Simulation summary

Task: estimate the HSE result for AgCd2GaS4 (Pmn21) (-2.4% uniaxial strain along [001]).
Answer: computed band gap 2.3 eV
In the lab, unstrained AgCd2GaS4 (orthorhombic, Pmn21) shows an optical gap of 2.15 eV (300 K).

Q: What does GGA-PBEsol give for CZGS (Ama2)?
A: The computed band gap is 0.3 eV.
Measurements on Cu2ZnGeS4 (orthorhombic, Pmn21) find a band gap of 2.0 eV.

Task: estimate the GGA-PBEsol result for Tl4C2SeS5 (C2).
Answer: computed band gap 1.5 eV

Q: What does HSE give for SrCa2N2 (P-3m1)?
A: The computed band gap is 2.6 eV.